Simulation summary

γ-N5P3, (100) surface, 3.9 Å film; LAK; ionization potential (IP) 5.1 eV
Ti2Zr (P-6m2, hexagonal), (11-20) surface, 9.4 Å film; r²SCAN; E_vac − E_F 4.3 eV
ZrN, (10-10) film, about 8 Å thick, with P for the outermost N; GGA-PBE; electronic density of states near the Fermi level (within about 0.2 eV) 0.458 states/eV per atom
ordered Zr0.5Ti0.5Ni4As2 (Cmmm, orthorhombic); PET-OMat-S (machine-learned potential); bulk elastic modulus 170 GPa